Q: What does SCAN give for CsSnBiBr$_6$ (P$\bar{3}$1m) (remark: doubtful: it includes the strain energy of another functional's geometry)?
A: The ΔE vs. P312 order is 63.17 meV per atom.

Task: estimate the r²SCAN result for MgTlO$_6$Br (P$\bar{3}$1c).
Answer: ΔE vs. P312 order -17.74 meV per atom

Task: estimate the DFT-LDA result for CsGeBiI$_6$ (P$\bar{3}$1m) (remark: doubtful: it includes the strain energy of another functional's geometry).
Answer: ΔE vs. P312 order 45.48 meV per atom

Q: What does HSE give for YZrSbO6 (P-31m)?
A: The ΔE vs. P312 order is 17.71 meV per atom.

Task: estimate the AM05 result for IrCoPbO$_6$ (P$\bar{3}$1c) (remark: doubtful: it includes the strain energy of another functional's geometry).
Answer: ΔE vs. P312 order 0.229 meV per atom

Task: estimate the B1WC result for BaVAsO$_6$ (P$\bar{3}$1c) (remark: doubtful: it includes the strain energy of another functional's geometry).
Answer: ΔE vs. P312 order -0.158 meV per atom

Task: estimate the SevenNet-l3i5 (machine-learned potential) result for SnTaVS$_6$ (P$\bar{3}$1c) (remark: doubtful: it includes the strain energy of another functional's geometry).
Answer: ΔE vs. P312 order 0.354 meV per atom

Q: What does r²SCAN give for TlMgSbBr6 (P-31m)?
A: The ΔE vs. P312 order is 38.60 meV per atom.